DFT results

With DFT-PBEsol, we obtain for AgAlSe2 (space group P3m1) (+1.5% uniaxial strain along [1-100], other dimensions held) a lowest optical phonon at the zone centre (negative if imaginary) of 49.34 cm⁻¹.

Calculations on shcherbinaite (V2O5) (-0.5% biaxial strain in the (001) plane) with DFT-PBEsol yield a lowest optical phonon at the zone centre (negative if imaginary) of 63.15 cm⁻¹, a mean electronic relative permittivity of 5.366 and a long-wavelength refractive index (mean over directions) of 2.317. Experiment gives unstrained V2O5 (Pmmn) an electronic permittivity of 4 and a refractive index of 2.42.

With DFT-r2SCAN, we obtain for Ba3BrCl5 (space group Amm2) a lowest optical phonon at the zone centre (negative if imaginary) of 30.70 cm⁻¹, a mean electronic relative permittivity of 3.119 and a long-wavelength refractive index (mean over directions) of 1.766.

Calculations on V3GaO6 (space group R3) (on the lattice of ScV3O6) with MACE-MPA-0 (machine-learned potential) yield a lowest optical phonon at the zone centre (negative if imaginary) of 108.7 cm⁻¹.

With DFT-r2SCAN, we obtain for TiO2-II (space group Pbcn) a lowest optical phonon at the zone centre (negative if imaginary) of 147.6 cm⁻¹, a mean electronic relative permittivity of 6.692 and a long-wavelength refractive index (mean over directions) of 2.587. In the lab, TiO2 (anatase, I41/amd) shows a refractive index of 2.52. In the lab, TiO2 (rutile, P42/mnm) shows an electronic permittivity of 7.33 (low temperature).

Calculations on V6RuMo (space group P4/mmm) with PET-OMAD-S (machine-learned potential) yield a lowest optical phonon at the zone centre (negative if imaginary) of 153.6 cm⁻¹.

Calculations on ordered Si0.5Ge0.5 (space group Amm2) (+4.5% shear strain between [100] and [001]) with PET-MAD-S 1.6 (machine-learned potential) yield a lowest optical phonon at the zone centre (negative if imaginary) of 78.29 cm⁻¹.

With DFT-PBEsol, we obtain for CaSn2S3 (space group P-3m1) (on the lattice of CaSn2Se3) a lowest optical phonon at the zone centre (negative if imaginary) of -46.38 cm⁻¹.

With PET-MAD-S 1.6 (machine-learned potential), we obtain for AgBa2TlI6 (space group R3) a lowest optical phonon at the zone centre (negative if imaginary) of 27.24 cm⁻¹.

With HSE06+D3, we obtain for Mg2Ga2S2Se3 (space group P-3m1) a lowest optical phonon at the zone centre (negative if imaginary) of 30.41 cm⁻¹.

With r2SCAN+rVV10, we obtain for W2TiMoTe8 (space group P-6m2) a lowest optical phonon at the zone centre (negative if imaginary) of 14.06 cm⁻¹.

Calculations on Nb2TiMo (space group C2/m) with DFT-HSE06 yield a lowest optical phonon at the zone centre (negative if imaginary) of 114.3 cm⁻¹.

With DFT-PBEsol, we obtain for SrMgPt2Al (space group I-4m2) (on the lattice of CaMgPt2Al) a lowest optical phonon at the zone centre (negative if imaginary) of 98.76 cm⁻¹.

Calculations on ZnSe (space group R3m) (+1% biaxial strain in the (0001) plane) with Stillinger-Weber (force field) yield a lowest optical phonon at the zone centre (negative if imaginary) of 51.06 cm⁻¹.

With DFT-PBEsol, we obtain for MgO (space group P4_2/mnm) (-0.5% uniaxial strain along [110]) a lowest optical phonon at the zone centre (negative if imaginary) of 103.5 cm⁻¹, a mean lattice thermal conductivity at 300 K of 69.59 W/(m K), a lattice thermal conductivity across the c axis at 300 K of 62.35 W/(m K), a lattice thermal conductivity along the c axis at 300 K of 84.07 W/(m K) and a mean lattice thermal conductivity at 300 K with a single isotope of each element of 75.15 W/(m K). When unstrained MgO (Fm-3m) is measured, the thermal conductivity is 34.3 W/(m K) (298 K) and the thermal conductivity is 38 W/(m K) (ceramic, 298 K). When unstrained MgO (cubic, Fm-3m) is measured, the thermal conductivity is 37.7 W/(m K) (311 K).

Calculations on Ba2SnO4 (space group Pbam) (on the lattice of Ba2PtO4) with DFT-PBEsol yield a lowest optical phonon at the zone centre (negative if imaginary) of 64.85 cm⁻¹.